According to HSE06, In4Al2NSbAs4 in Pm, No. 6 (+1% uniaxial strain along [100]) has a cell volume per atom of 25.1 Å³/atom.

At the G0W0+BSE level, CaGeSeO6 in P312, No. 149 shows an exciton binding energy (lowest direct state) of 1.578 eV, an energy of the lowest optically active exciton of 4.740 eV and a n_BSE(589 nm) of 1.858.

According to SevenNet-0 (machine-learned potential), SrMg3SnN4 in Cm (+0.75% biaxial strain in the (001) plane) has a lowest optical phonon frequency at Γ (imaginary shown as negative) of 60.40 1/cm.

At the PBEsol+U level, Zr2Ti3VO2 in Imm2, No. 44 (-1.2% uniaxial strain along [010]) shows a DOS near E_F (about ±0.2 eV) of 0.624 states/eV per atom.

According to PBEsol, Rb2LaBiTe2S2 in P2/m, No. 10 has a bulk modulus B of 31 GPa.

At the rMS-RPBEl level, ordered HgS0.2Se0.8 in R3m, No. 160 shows a formation enthalpy of -0.14 eV/atom.

According to r2SCAN+rVV10, GeS in Cmcm, No. 63 has a lowest optical phonon frequency at Γ (imaginary shown as negative) of 17.95 1/cm.

At the HSE03 level, CaMgZn2Cd in I-4m2, No. 119 (remark: without LO-TO splitting) shows a highest Γ-point phonon frequency of 217 1/cm.

According to LDA, Sr2AlNbO6 in Fm-3m (-1% biaxial strain in the (110) plane) has a cell volume per atom of 11.3 Å³/atom.

Experiment gives BaSnO3 (cubic perovskite, Pm-3m) an electronic permittivity of 3.39 (single crystal, melt-grown, ellipsometry) and a refractive index of 2.35 (single crystal, at 355 nm). According to r2SCAN+D3(BJ), BaSnO3 in C2/m, No. 12 has an average ε_∞ of 3.744 and a long-wavelength index of refraction (isotropic average) of 1.935.

At the r²SCAN level, LaYTl2S4 in P2/m, No. 10 shows a cell volume per atom of 27.8 Å³/atom.

At the r2SCAN+D4 level, α-NaAlO2 shows a cell volume per atom of 9.3 Å³/atom.